First-principles data

Q: What does r²SCAN+D3(BJ) give for Ba2H2BrI (No. 99) (remark: without LO-TO splitting)?
A: The highest phonon wavenumber at q = 0 (without LO–TO splitting) is 853 1/cm.

Q: What does BEEF-vdW give for TiAl3 (P63/mmc)?
A: The V/N is 15.8 A^3/atom.

Q: What does GGA-PBEsol give for Li3PS4 (No. 215)?
A: The calculated lowest direct band-gap energy E_dir is 1.530 eV.

Task: estimate the PBEsol+SOC result for Nb3CoAl3Si2 (No. 189).
Answer: calculated band gap 0.00 eV

Task: estimate the r²SCAN+D4 result for BeMgSe2 (C2).
Answer: calculated band gap 3.31 eV

Task: estimate the HSE result for ZrMo2C (No. 65) (using the ZrTa2C cell parameters).
Answer: average DOS within approximately ±0.2 eV of the Fermi level 0.680 states/eV per atom and mean carrier speed at the Fermi energy 3.572 10⁵ m/s

Q: What does CHGNet 0.3.0 (machine-learned potential) give for ThCr2Si2-type SrRh2As2 (+2.4% [001] uniaxial strain)?
A: The softest optical mode frequency at q = 0 (negative if unstable) is 58.48 1/cm.

Task: estimate the SevenNet-l3i5 (machine-learned potential) result for Sc3HfSn2C2 (No. 156).
Answer: V/N 18.3 A^3/atom

Task: estimate the HISS result for Zr5TiN6 (No. 164).
Answer: average DOS within approximately ±0.4 eV of the Fermi level 0.290 states/eV per atom

Q: What does PET-MAD-S 1.6 (machine-learned potential) give for Ba2LuPO6 (Fm-3m) (+0.8% biaxial strain in the (001) plane)?
A: The softest optical mode frequency at q = 0 (negative if unstable) is 142.2 1/cm.

Task: estimate the r²SCAN+D3(BJ)-ATM result for Ca3Nb2O8 (No. 12).
Answer: average electron effective mass 0.68 m_e

Task: estimate the HSE result for In2Ga2AlN5 (No. 119).
Answer: calculated lowest direct band-gap energy E_dir 1.972 eV and hole eff. mass (directional harmonic avg.) 0.387 m_e

Q: What does PBEsol+D3(BJ) give for AlN (P42/mnm) (+3% uniaxial strain along [110])?
A: The strain energy is 8.718 meV atom⁻¹ and the tension-positive uniaxial stress is 8.660 GPa.

Q: What does GGA-PBEsol give for ZnGa2SnN4 (No. 25)?
A: The softest optical mode frequency at q = 0 (negative if unstable) is 113.1 1/cm.

Q: What does GGA-PBEsol give for In6PAs3Sb2 (No. 115)?
A: The Voigt–Reuss–Hill shear modulus is 24.22 GPa, the Hill Young's modulus EH is 62.91 GPa, the second-order elastic constant C11 is 89.25 GPa, the second-order elastic constant C12 is 26.16 GPa, the second-order elastic constant C13 is 41.11 GPa and the second-order elastic constant C33 is 73.42 GPa.

Task: estimate the HSE result for Ba2RuRhGe2 (No. 115) (+0.5% [100] uniaxial strain) (remark: without LO-TO splitting).
Answer: highest phonon wavenumber at q = 0 (without LO–TO splitting) 269 1/cm